polar orthorhombic Hf0.5Zr0.5O2 whose cation sites are 6.25% Gd and 6.25% Ga, with 3.12% of the O sites vacant to compensate, σ = 0, single SQS configuration, Hf14Zr14Gd2Ga2O62 by HSE06 hybrid DFT (remark: not checked against measurements) -> mean optical permittivity 4.43
tetragonal (P42/nmc) phase of Hf0.5Zr0.5O2 doped with Ba on 3.12% of cation sites, with 1.56% of the O sites vacant for charge compensation, epitaxially strained to the (001) plane of the polar phase at +3% biaxial strain, in its own lowest-energy orientation, single Zr16Hf15BaO63 SQS by r²SCAN+rVV10 (remark: not checked against measurements; the tetragonal cell is distorted, and is tetragonal only on average) -> mean optical permittivity 4.76
Ce-substituted Pca2₁ HfO2, 18.8% of cation sites, σ = 0, single SQS configuration, Hf26Ce6O64 by r²SCAN+rVV10 (remark: not checked against measurements) -> mean optical permittivity 5.16
La/Ta co-doped tetragonal Hf0.5Zr0.5O2 (P42/nmc) with 3.12% La and 3.12% Ta on the cation sites, σ = 0, single SQS configuration, Hf15Zr15LaTaO64 by r2SCAN meta-GGA (remark: not checked against measurements; the tetragonal cell is distorted, and is tetragonal only on average) -> mean optical permittivity 4.83
ZrO2 in the tetragonal P42/nmc phase with 6.25% titanium substitution on the cation sublattice, epitaxially strained to the (111) plane of the polar phase at -2% biaxial strain, in its own lowest-energy orientation, single Zr30Ti2O64 SQS by r²SCAN+rVV10 (remark: not checked against measurements) -> mean optical permittivity 5.13
P42/nmc HfO2 with 50 cation% Zr layered plane by plane into adjacent cation planes normal to the polar phase's c-axis, unstrained Hf16Zr16O64 supercell by DFT-LDA (remark: not checked against measurements) -> mean optical permittivity 5.41
monoclinic (P21/c) ZrO2 with Y on 3.12% of the cation sites and F on 1.56% of the anion sites, stress-free, one quasi-random Zr31YO63F cell by DFT (PBEsol) (remark: not checked against measurements) -> mean optical permittivity 5.24
polar o-HfO2 co-doped with cation-site Al (12.5%) and anion-site F (6.25%), σ = 0, single SQS configuration, Hf28Al4O60F4 by DFT-LDA (remark: not checked against measurements; a more distorted form of the stress-free polar phase is lower) -> mean optical permittivity 4.84
lanthanum and titanium co-doped monoclinic Hf0.5Zr0.5O2 (P21/c) on 6.25% and 3.12% of cation sites respectively, with 1.56% of O sites vacant for charge compensation, σ = 0, single SQS configuration, Zr15Hf14La2TiO63 by HSE06 hybrid DFT (remark: not checked against measurements) -> mean optical permittivity 4.38
tetragonal (P42/nmc) Hf0.5Zr0.5O2 with Sc on 3.12% of the cation sites and Ta on 3.12% of the cation sites, stress-free, one quasi-random Hf15Zr15ScTaO64 cell by r2SCAN meta-GGA (remark: not checked against measurements) -> mean optical permittivity 4.92
tetragonal (P42/nmc) ZrO2 with Sc on 6.25% of the cation sites, compensating vacancies on 1.56% of the O sites and uncompensated vacancies on 1.56% of the O sites, stress-free, one quasi-random Zr30Sc2O62 cell by DFT-LDA (remark: not checked against measurements) -> mean optical permittivity 5.85
polar orthorhombic (Pca21) Hf0.5Zr0.5O2 with Pb on 3.12% of the cation sites and compensating vacancies on 1.56% of the O sites, stress-free, one quasi-random Zr16Hf15PbO63 cell by DFT (PBEsol) (remark: not checked against measurements) -> mean optical permittivity 5.41
monoclinic (P21/c) HfO2 with Al on 12.5% of the cation sites, Ge on 6.25% of the cation sites and compensating vacancies on 3.12% of the O sites, stress-free, one quasi-random Hf26Al4Ge2O62 cell by HSE06 hybrid DFT (remark: not checked against measurements) -> mean optical permittivity 4.06
polar orthorhombic HfO2 whose cation sites are 6.25% Al and 3.12% Si, with 1.56% of the O sites vacant to compensate, σ = 0, single SQS configuration, Hf29Al2SiO63 by DFT-LDA (remark: not checked against measurements) -> mean optical permittivity 5.01
tetragonal (P42/nmc) HfO2 with Ca on 9.38% of the cation sites and compensating vacancies on 4.69% of the O sites, stress-free, one quasi-random Hf29Ca3O61 cell by r²SCAN+rVV10 (remark: not checked against measurements; the tetragonal cell is distorted, and is tetragonal only on average; the cell is held, and may deform if free; nearer to cubic than to tetragonal) -> mean optical permittivity 4.57
monoclinic (P21/c) ZrO2 with Mg on 3.12% of the cation sites and W on 3.12% of the cation sites, stress-free, one quasi-random Zr30MgWO64 cell by HSE06 hybrid DFT (remark: not checked against measurements) -> mean optical permittivity 4.53
polar orthorhombic (Pca21) HfO2 with Ce on 37.5% of the cation sites, stress-free, one quasi-random Hf20Ce12O64 cell by r²SCAN+rVV10 (remark: not checked against measurements; the polar phase is strongly distorted) -> mean optical permittivity 5.55
tetragonal (P42/nmc) phase of Hf0.5Zr0.5O2 doped with Gd on 6.25% of cation sites, with 1.56% of the O sites vacant for charge compensation, epitaxially strained to the (111) plane of the polar phase at 0% biaxial strain, in its own lowest-energy orientation, single Hf15Zr15Gd2O63 SQS by DFT-LDA (remark: not checked against measurements; the tetragonal cell is distorted, and is tetragonal only on average) -> mean optical permittivity 5.31
Hf0.5Zr0.5O2 (polar orthorhombic Pca2₁) doped with Co on 6.25% of the cation sublattice and charge-balanced by vacancies on 3.12% of O sites, σ = 0, single SQS configuration, Hf15Zr15Co2O62 by DFT (PBEsol) (remark: not checked against measurements; the gap is narrow, which makes responses unsure) -> mean optical permittivity 5.39
cation-anion co-doped m-ZrO2 (P21/c), Al on 12.5% of cation sites, F on 6.25% of anion sites, σ = 0, single SQS configuration, Zr28Al4O60F4 by r²SCAN+rVV10 (remark: not checked against measurements) -> mean optical permittivity 4.56
tetragonal (P42/nmc) phase of ZrO2 doped with In on 6.25% of cation sites, with 1.56% of the O sites vacant for charge compensation, epitaxially strained to the (111) plane of the polar phase at +2% biaxial strain, in its own lowest-energy orientation, single Zr30In2O63 SQS by DFT-LDA (remark: not checked against measurements; the tetragonal cell is distorted, and is tetragonal only on average) -> mean optical permittivity 5.44
tetragonal (P42/nmc) phase of Hf0.5Zr0.5O2 doped with Mn on 6.25% of cation sites, with 3.12% of the O sites vacant for charge compensation, σ = 0, single SQS configuration, Hf15Zr15Mn2O62 by HSE06 hybrid DFT (remark: not checked against measurements) -> mean optical permittivity 4.52
polar orthorhombic (Pca21) ZrO2 with La on 3.12% of the cation sites, Ga on 3.12% of the cation sites and compensating vacancies on 1.56% of the O sites, stress-free, one quasi-random Zr30LaGaO63 cell by r²SCAN+rVV10 (remark: not checked against measurements) -> mean optical permittivity 5.03
HfO2 in the tetragonal P42/nmc phase with 12.5% cerium substitution on the cation sublattice, epitaxially strained to the (111) plane of the polar phase at +2% biaxial strain, in its own lowest-energy orientation, single Hf28Ce4O64 SQS by r2SCAN meta-GGA (remark: not checked against measurements; the tetragonal cell is distorted, and is tetragonal only on average) -> mean optical permittivity 5.00
HfO2 (polar orthorhombic Pca2₁) doped with Dy on 6.25% of the cation sublattice and charge-balanced by vacancies on 1.56% of O sites, σ = 0, single SQS configuration, Hf30Dy2O63 by DFT (PBEsol) (remark: not checked against measurements) -> mean optical permittivity 5.08
HfO2 (polar orthorhombic Pca2₁) doped with Mn on 3.12% of the cation sublattice and charge-balanced by vacancies on 1.56% of O sites, σ = 0, single SQS configuration, Hf31MnO63 by HSE06 hybrid DFT (remark: not checked against measurements) -> mean optical permittivity 4.39
tetragonal (P42/nmc) phase of Hf0.5Zr0.5O2 doped with La on 6.25% of cation sites, with 1.56% of the O sites vacant for charge compensation, epitaxially strained to the (111) plane of the polar phase at -1% biaxial strain, in its own lowest-energy orientation, single Hf15Zr15La2O63 SQS by r²SCAN+rVV10 (remark: not checked against measurements; the tetragonal cell is distorted, and is tetragonal only on average) -> mean optical permittivity 4.86
HfO2:Lu,Ta (3.12 and 3.12 cat%, respectively) in the monoclinic P21/c phase, σ = 0, single SQS configuration, Hf30LuTaO64 by DFT (PBEsol) (remark: not checked against measurements) -> mean optical permittivity 4.97
tetragonal Hf0.5Zr0.5O2 (P42/nmc) whose cation sites are 12.5% La and 6.25% Si and whose O sites are 3.12% vacant for charge compensation, σ = 0, single SQS configuration, Hf13Zr13La4Si2O62 by HSE06 hybrid DFT (remark: not checked against measurements; the tetragonal cell is distorted, and is tetragonal only on average) -> mean optical permittivity 4.35
tetragonal HfO2 in P42/nmc with Ta at 12.5% of the cation sites and cation vacancies at 3.12% of the cation sites for charge neutrality, σ = 0, single SQS configuration, Hf27Ta4O64 by DFT (PBEsol) (remark: not checked against measurements; the tetragonal cell is distorted, and is tetragonal only on average) -> mean optical permittivity 5.24
tetragonal (P42/nmc) HfO2 with La on 6.25% of the cation sites and compensating vacancies on 1.56% of the O sites, clamped to the polar phase's (001) plane at -2% biaxial strain, in its own lowest orientation, one quasi-random Hf30La2O63 cell by r2SCAN meta-GGA (remark: not checked against measurements; the tetragonal cell is distorted, and is tetragonal only on average) -> mean optical permittivity 4.68
Ge-doped t-Hf0.5Zr0.5O2 (P42/nmc) with 6.25% cation substitution and 1.56% of O sites vacant, the vacancies left uncompensated, σ = 0, single SQS configuration, Hf15Zr15Ge2O63 by HSE06 hybrid DFT (remark: not checked against measurements; the tetragonal cell is distorted, and is tetragonal only on average) -> mean optical permittivity 4.57